* OH-covered Cu$_2$O(100) (5.6 bridging OH per nm²), a model for native Cu oxide, reaction C4H12NOSi* + H2O → C4H13NOSi + OH* at a full inhibitor layer of bis(dimethylamino)dimethylsilane (bound by SiMe2(NMe2)2 + H* → SiC4H12N* + C2H7N; 1.4 per nm²), 1.43 nm² supercell: optB88-vdW//r2SCAN+rVV10 (remark: r2SCAN+rVV10 missed its lab check on layers' densities and losses) reaction energy (from the separated reactants to the adsorbed products) 0.76 eV, reaction energy (from the separated reactants to the separated products) 0.92 eV, desorption energy of the gaseous product 0.16 eV
* rutile TiO$_2$ with 1 In_Ti and 1 Li_i per 8-f.u. cell, lowest-energy configuration found, relaxed to zero stress, space group P1, ideal rutile axes with a ≤ b, single domain at 0 K and constant strain: LDA (remark: the same calculation in r2SCAN+rVV10 missed its lab check; functionals disagree on how polar it is; the cell is polar, so this may be a frozen ferroelectric's response; undoped rutile TiO2 comes out much too soft) mean static permittivity 139, static permittivity along a 102, static permittivity along b 193, static permittivity along c 122
* Mn substitutional at the S site of freestanding single-layer 2H-WS$_2$: r2SCAN+rVV10 + spin-orbit coupling (remark: such values missed their lab check) transition level above valence band (+1/0) -0.16 eV, transition level below conduction band (+1/0) 1.87 eV, transition level relative to the vacuum level (+1/0) -5.88 eV, transition level above valence band (0/-1) 1.79 eV, transition level below conduction band (0/-1) -0.07 eV, transition level relative to the vacuum level (0/-1) -3.94 eV
* fragmentation of a C6 chain adsorbed on Al-terminated Al$_3$Ta(110) into surface-bound CCCC and C2, chain-C6: a chain of bare carbon atoms: rev-vdW-DF2 C-C distance in the transition state (breaking bond) 2.14 Å, magnitude of the transition state's imaginary frequency (rigid slab) 299 cm-1, net Bader charge on the adsorbate in the transition state -6.68 e, zero-point correction to the forward barrier -0.02 eV
* bare Cu(111), reaction HfCl4 → HfCl3* + Cl* at a full inhibitor layer of acetylacetone (enol) (bound by Hacac → C5H7O2* + ½ H2; 2.7 per nm²), less one molecule per cell,, 1.48 nm² cell, gas at 10 Pa: transition-state theory on optB88-vdW//r2SCAN+rVV10 (remark: not checked against measurements; its electronic state is in doubt; with estimated vibrations) Arrhenius activation energy of the reaction from the adsorbed state (250 °C) 1.05 eV, log10 of the rate constant of the reaction from the adsorbed state in s⁻¹ (250 °C) 3.0, log10 of the forward rate per site in s⁻¹, ignoring the reverse reaction (250 °C) 3.0
* amorphous SiO$_2$ surface with an OH density of 4.1 nm⁻², reaction O-[C2H6ClSi]* + HfCl4 → O-HfCl3* + [C2H6ClSi]Cl at a full inhibitor layer of dichlorodimethylsilane (bound by SiMe2Cl2 + H* → SiC2H6Cl* + HCl; 2.8 per nm²), cell footprint 1.45 nm², gas pressure set to 10 Pa: transition-state theory on optB88-vdW//r2SCAN+rVV10 (remark: not checked against measurements; one patch of a glass that a learned potential made; the slab has a lower form; with estimated vibrations) log10 of the net rate per site in s⁻¹, ignoring competing reactions (150 °C) -16.1, log10 of the net rate per site in s⁻¹, ignoring competing reactions (250 °C) -13.2, log10 of the net rate per site in s⁻¹, ignoring competing reactions (350 °C) -11.2
* tetragonal HfO$_2$ [P4$_2$/nmc, No. 137], boron replacing hafnium: HSE06 (remark: this charge state isn't settled) distance from the B atom to its nearest neighbour, O (charge +3) 1.36 Å, displacement of the B atom from the lattice site (charge +3) 1.25 Å, distance from the B atom to its nearest neighbour, O (charge +2) 1.40 Å, displacement of the B atom from the lattice site (charge +2) 1.22 Å, distance from the B atom to its nearest neighbour, O (charge -1) 1.35 Å, displacement of the B atom from the lattice site (charge -1) 1.34 Å
* Ge, ruthenium substitutional, total magnetic moment 0 μB for q = 0 and 1 μB for q = -1: DD-r2SCAN (remark: one charge would lose its carrier to a band) mass-weighted displacement ΔQ between the charge states (0/-1) 2.29 amu^½ Å, largest displacement of an atom between the charge states (0/-1) 0.10 Å
* amorphous indium gallium zinc oxide with an atomic ratio of In:Ga:Zn = 1:2:1, Ga atom (bonded to 4 O; 3.93 Å from the defect) at interstitial H (charge -1; as a hydroxyl; nearest metals Zn at 2.3 Å, Zn at 2.4 Å, Ga at 2.5 Å, In at 2.7 Å and In at 3.0 Å): HSE06 on r2SCAN geometries (remark: such values missed their lab check; a learned potential made the glass; metals trap two of the electrons, and in HSE06 such forms are almost never as stable as charge +1) quadrupole coupling C_Q of ⁷¹Ga 6.5 MHz
* the gas-phase reaction TiCp(NMe2)3 + HF → TiCpF(NMe2)2 + HNMe2: PBE0-D3(BJ) (remark: not checked against measurements; the reactants first form a complex; the barrier from the reactants' complex may be much higher) activation enthalpy at 298 K (one step, from separated reactants) -33.6 kJ/mol, activation entropy at 298 K and 1 bar (one step, from separated reactants) -171 J/(mol K)
* polar dissociation of an isolated BeBr$_2$ molecule to BeBr⁺ and Br⁻ by electron impact: r2SCAN-D4//ωB97X-D3(BJ) (remark: not checked against measurements) thermochemical threshold energy at 0 K 10.03 eV
* single Pd atom on freestanding monolayer h-BN with a tetravacancy (one N and its three nearest neighbours missing): RPBE on r2SCAN+rVV10 geometries (remark: the same calculation in r2SCAN+rVV10 missed its lab check; the top is a crossing of two electronic states) energy relative to the free atom (at the transition state for passing through) -3.70 eV, energy relative to an adatom on the pristine sheet (at the transition state for passing through) -3.22 eV
* the gas-phase dissociation NiI2⁺ (rearranged) → NiI + I⁺: ωB97M-V//ωB97X-D3(BJ) (remark: not checked against measurements; includes a large, rough spin-orbit shift; the ion may have a lower form) dissociation energy at 0 K 3.07 eV
* InSb, chromium replacing indium: DD-RSH-CAM distance from the Cr atom to its nearest neighbour, Sb (charge 0) 2.72 Å, displacement of the Cr atom from the lattice site (charge 0) 0.01 Å, distance from the Cr atom to its nearest neighbour, Sb (charge -1) 2.73 Å, displacement of the Cr atom from the lattice site (charge -1) 0.05 Å
* T-phase (P42/nmc) Hf$_{0.5}$Zr$_{0.5}$O$_2$ (110) film with 6 layers of metal ions and vacuum on both sides, indexed with a = 3.6 Å, b = 3.6 Å, c = 5.2 Å, alternating Hf/Zr layers, coverage of 4 H$_2$O per 26 Å² surface cell on each side: r2SCAN+rVV10 (remark: not checked against measurements) energy relative to the bulk monoclinic (P21/c) phase and free H2O at 0 K -225.4 meV per cation, energy of the crystal that it was cut from relative to the bulk monoclinic (P21/c) phase 94.9 meV per cation
* the aqueous cleavage of the Si-N bond of SiH2(NH2)-NHSiH3 (a cluster model of hydrogen-rich nitride or polysilazane) by F⁻, 3 further explicit waters, etchant at 1 mol/L, associative path: PBE0-D3(BJ)/SMD//B3LYP-D4 (remark: this method missed its lab check; ωB97M-V's Si-N barriers are far below those from measured etch rates) Gibbs energy barrier at 25 °C (largest rise from the reactants or any minimum reached first) 71.6 kJ/mol, log10 of the Eyring rate per bond in s⁻¹ (25 °C, 1 mol/L of etchant) 0.2